DFT results

Compound & Symmetry & Case & Method & Remark & Result \\
\hline
Ca2Co3Au & R-3m & +1% biaxial strain in the (10-10) plane & DFT-PBEsol & - & density of electronic states g(E) within roughly 0.2 eV on either side of the Fermi level 0.819 states/eV per atom; spin polarization near E_F -56.39 %; highest spin moment of any atom 1.428 μ_B; strain energy per atom 1.631 meV per atom; mean biaxial stress (tension positive) 1.613 GPa \\
AuCa₂Sb & P4/mmm, no. 123 & - & HISS+SOC & - & density of electronic states g(E) within roughly 0.2 eV on either side of the Fermi level 0.239 states/eV per atom; ⟨v_F⟩ 7.770 10⁵ m/s \\
AuAsSe & Cm, no. 8 & cell parameters taken from AuAsTe & TM & - & density of electronic states g(E) within roughly 0.2 eV on either side of the Fermi level 0.263 states/eV per atom \\
Al₂ZnNiCa & I4mm, no. 107 & cell parameters taken from SrNiZnAl₂ & rVV10+U & - & density of electronic states g(E) within roughly 0.2 eV on either side of the Fermi level 0.604 states/eV per atom \\
In₅PN₂Sb₂ & C2/m, no. 12 & - & DFT-HSE06 & - & density of electronic states g(E) within roughly 0.2 eV on either side of the Fermi level 0.234 states/eV per atom \\
Mo₂ZrHf & Fm-3m, no. 225 & cell parameters taken from HfTaMo₂ & DFT-HSE06 & doubtful: the average over energy may be far from the value at the Fermi level itself, and can even change the other way & density of electronic states g(E) within roughly 0.2 eV on either side of the Fermi level 1.345 states/eV per atom \\
Pt₂LaAs₂ & I4/mmm, no. 139 & - & DFT (LDA) & - & density of electronic states g(E) within roughly 0.2 eV on either side of the Fermi level 0.451 states/eV per atom \\
IrY₂Si & Amm2, no. 38 & - & vdW-DF3-opt2 & - & density of electronic states g(E) within roughly 0.2 eV on either side of the Fermi level 0.669 states/eV per atom; ⟨v_F⟩ 3.162 10⁵ m/s \\
Cu₂NiMn & I4/mmm, no. 139 & cell parameters taken from MnPtCu₂ & DFT-r2SCAN & - & density of electronic states g(E) within roughly 0.2 eV on either side of the Fermi level 0.438 states/eV per atom; ⟨v_F⟩ 5.604 10⁵ m/s; spin polarization near E_F -32.82 %; highest spin moment of any atom 4.052 μ_B \\
BiSbAs2 & R3m & -0.5% uniaxial strain along [1-100] & rVV10 & - & density of electronic states g(E) within roughly 0.2 eV on either side of the Fermi level 0.177 states/eV per atom; strain energy per atom 0.133 meV per atom; uniaxial stress (+ tensile, − compressive) -0.287 GPa \\
ZrOsGa & P-62m & - & DFT-r2SCAN & - & density of electronic states g(E) within roughly 0.2 eV on either side of the Fermi level 0.236 states/eV per atom \\
LaIn & Imma & - & DFT-r2SCAN & - & density of electronic states g(E) within roughly 0.2 eV on either side of the Fermi level 0.454 states/eV per atom; ⟨v_F⟩ 5.137 10⁵ m/s; Drude ħω_p (rms average over x, y and z) 3.468 eV; orientationally averaged ρλ figure of merit 24.49 10⁻¹⁶ Ω m² \\
Mo2Ti3Mn & R-3m & - & AM05 & - & density of electronic states g(E) within roughly 0.2 eV on either side of the Fermi level 1.021 states/eV per atom \\
As5P3 & P3m1 & +3% uniaxial strain along [11-20] & rev-vdW-DF2 & - & density of electronic states g(E) within roughly 0.2 eV on either side of the Fermi level 0.159 states/eV per atom \\
MgLaCo2P2 & P-3m1 & - & DFT-HSE06 & - & density of electronic states g(E) within roughly 0.2 eV on either side of the Fermi level 0.425 states/eV per atom; G_VRH 72.66 GPa; Hill-averaged Young's modulus 183.2 GPa; second-order elastic constant C11 225.1 GPa; second-order elastic constant C12 85.88 GPa; second-order elastic constant C13 74.00 GPa \\
In₂Sc₄N & I4/mmm, no. 139 & - & AM05 & - & density of electronic states g(E) within roughly 0.2 eV on either side of the Fermi level 0.726 states/eV per atom \\
RhRuBaP₂ & I-4m2, no. 119 & - & DFT-r2SCAN & - & density of electronic states g(E) within roughly 0.2 eV on either side of the Fermi level 0.331 states/eV per atom; Drude ħω_p (rms average over x, y and z) 3.473 eV; in-plane Drude plasma frequency 3.982 eV; intraband plasma frequency ω_p (E ∥ c) 2.113 eV; orientationally averaged ρλ figure of merit 23.88 10⁻¹⁶ Ω m²; resistivity–mean free path product in the basal plane 18.10 10⁻¹⁶ Ω m² \\
AuBaO₂ & P6₃/mmc, no. 194 & applied [0001]–[11-20] shear of +2.25% & DFT-HSE06 & - & density of electronic states g(E) within roughly 0.2 eV on either side of the Fermi level 1.414 states/eV per atom; strain energy per atom 0.296 meV per atom; shear stress component 0.179 GPa \\
CuAl2-type NiTa₂ & - & - & DFT-HSE06 & - & density of electronic states g(E) within roughly 0.2 eV on either side of the Fermi level 0.711 states/eV per atom \\
Ta2MoAsP2 & Amm2 & - & mBEEF & - & density of electronic states g(E) within roughly 0.2 eV on either side of the Fermi level 0.447 states/eV per atom \\
Sn₄Cu₂Fe & I4/mmm, no. 139 & - & DFT-r2SCAN & - & density of electronic states g(E) within roughly 0.2 eV on either side of the Fermi level 0.394 states/eV per atom \\
Sn₂AsS & R-3m, no. 166 & - & DFT (LDA) & - & density of electronic states g(E) within roughly 0.2 eV on either side of the Fermi level 0.537 states/eV per atom \\
RhIrSrB₂ & I-4m2, no. 119 & - & vdW-DF3-opt2 & - & density of electronic states g(E) within roughly 0.2 eV on either side of the Fermi level 0.147 states/eV per atom \\
Pd₃Sc₂Mg & P4/mmm, no. 123 & 10 GPa & MS-PBEl & doubtful & density of electronic states g(E) within roughly 0.2 eV on either side of the Fermi level 0.449 states/eV per atom \\